At the SevenNet-l3i5 (machine-learned potential) level, monoclinic NiVO₄ (space group P2/c) shows a bulk modulus K of 115 GPa.
According to PET-OMat-S (machine-learned potential), monoclinic GdRhGa (space group C2/m) has a bulk modulus K of 69 GPa.